DFT results

We ran hybrid DFT (HSE06) on a pair made of a nitrogen vacancy defect and gallium-site iron in GaN (charge +2, spin 2, about Cs symmetry, nucleus: Ga with 4 N at 1.94 to 1.97 Å, 3.03 Å from the atom with the most spin, mean of 2 alike) and found that its ⁶⁹Ga quadrupole coupling constant is 6.06 MHz, its quadrupolar asymmetry parameter η_Q is 0.78, its Voronoi atomic spin population ρ is 0.006 electrons, its s-orbital spin population in the atom's PAW sphere is 0.002 electrons, its p-orbital spin population in the atom's PAW sphere is 0.004 electrons and its N_d↑ − N_d↓ in the atom's PAW sphere is 0.003 electrons.